{"compound": "amorphous SiO2 surface bearing 4.1 OH groups per nm²", "system": "reaction C6H6O3P* + H* → C6H6 + HO3P* at a full inhibitor layer of phenylphosphonic acid (bound by PhPO3H2 + OH* → PC6H6O3* + H2O; 3.4 per nm²), 1.45 nm² cell", "method": "transition-state theory on r2SCAN+rVV10", "remark": "this method missed its lab check on layers' densities and losses; one patch of a glass that a learned potential made; other bonds change too; the slab has a lower form; with estimated vibrations", "log10 of the prefactor of the forward reaction in s⁻¹ (250 °C)": 12.8, "log10 of the rate constant of the forward reaction in s⁻¹ (250 °C)": -17.9}
{"compound": "amorphous HfO2 with 6.7 OH per nm²", "system": "reaction C3H4F3S* → C3H3F3 + S* + H* at a full inhibitor layer of CF3C2H4SH (bound by CF3C2H4SH + OH* → C3H4SF3* + H2O; 3.3 per nm²), 1.19 nm² cell", "method": "transition-state theory on r2SCAN+rVV10", "remark": "this method missed its lab check on layers' densities and losses; one patch of a glass that a learned potential made; with estimated vibrations", "log10 of the prefactor of the forward reaction in s⁻¹ (250 °C)": 12.7, "log10 of the rate constant of the forward reaction in s⁻¹ (250 °C)": -4.3}
{"compound": "amorphous-like RuO2 layer on Ru(0001) with 3.8 surface OH per nm² (modelling Ru's native oxide)", "system": "reaction C4H9S* → C4H9* + S* at a full inhibitor layer of butanethiol (bound by BuSH + OH* → C4H9S* + H2O; 3.8 per nm²), 1.57 nm² cell", "method": "transition-state theory on r2SCAN+rVV10", "remark": "this method missed its lab check on layers' densities and losses; its electronic state is in doubt; one patch of a glass that a learned potential made; with estimated vibrations", "log10 of the prefactor of the forward reaction in s⁻¹ (250 °C)": 13.3, "log10 of the rate constant of the forward reaction in s⁻¹ (250 °C)": -2.2}